First-principles data

At the HSE level, Hf$_{2}$NbC$_{3}$ (P$\bar{3}$m1, trigonal) shows an electronic density of states near the Fermi level (within about 0.4 eV) of 0.196 states/eV per atom.

At the HSE level, a neutral yttrium-on-indium antisite in BaYIn$_{2}$ (P4/mmm, tetragonal) (32-atom cell) shows an electronic density of states near the Fermi level (within about 0.4 eV) of 0.608 states/eV per atom.

According to GGA-PBEsol, chromium-site cobalt (site 2 of 3) in chromium(III) selenide (P$\bar{3}$1c, trigonal) (1 in 16) has an electronic density of states near the Fermi level (within about 0.4 eV) of 0.425 states/eV per atom, a spin polarization around the Fermi energy of 62.06 %, a total spin magnetic moment of the cell of 44.99 μ_B and a largest atomic spin magnetic moment of 2.955 μ_B.

At the r2SCAN-L level, TiCr2Mn (F-43m) shows an electronic density of states near the Fermi level (within about 0.4 eV) of 0.772 states/eV per atom.